We ran PBE on BaGeSi3O9 (P-6c2) and found that its E_f is -2.64 eV/atom.